[r2SCAN+SOC] K2TlBO3 [Pmmn, no. 59]: valence-band spin splitting = 0.00 meV, spin-splitting parameter α of the valence band = 0.00 eV Å, conduction-band spin splitting = 0.00 meV, coefficient α of the linear-in-k spin splitting in the conduction band = 0.00 eV Å
[r2SCAN+SOC] zirconium osmium palladium antimonide (Zr2OsPdSb2) [I-42d, no. 122]: valence-band spin splitting = 0.00 meV, conduction-band spin splitting = 0.00 meV
[r2SCAN+SOC] Rb4Au6S5 [P-62c]: valence-band spin splitting = 0.00 meV, conduction-band spin splitting = 0.00 meV
[r2SCAN+SOC] titanium(IV) carbonate [P21/c, no. 14]: valence-band spin splitting = 0.00 meV, spin-splitting parameter α of the valence band = 0.00 eV Å, conduction-band spin splitting = 0.00 meV, coefficient α of the linear-in-k spin splitting in the conduction band = 0.00 eV Å
[r2SCAN+SOC] Ba2LaNbO6 [Fm-3m]: valence-band spin splitting = 0.00 meV, spin-splitting parameter α of the valence band = 0.00 eV Å, conduction-band spin splitting = 0.00 meV, coefficient α of the linear-in-k spin splitting in the conduction band = 0.00 eV Å
[r2SCAN+SOC] Pb2YSbO6 [C2/m]: valence-band spin splitting = 0.00 meV, spin-splitting parameter α of the valence band = 0.00 eV Å, conduction-band spin splitting = 0.00 meV, coefficient α of the linear-in-k spin splitting in the conduction band = 0.00 eV Å
[r2SCAN+SOC] rhodium vanadate [Pnc2, no. 30]: valence-band spin splitting = 9 meV, spin-splitting parameter α of the valence band = 0.15 eV Å, conduction-band spin splitting = 21 meV
[r2SCAN+SOC] Rb2ThBr2Cl4 [I4/mmm]: valence-band spin splitting = 0.00 meV, spin-splitting parameter α of the valence band = 0.00 eV Å, conduction-band spin splitting = 0.00 meV, coefficient α of the linear-in-k spin splitting in the conduction band = 0.00 eV Å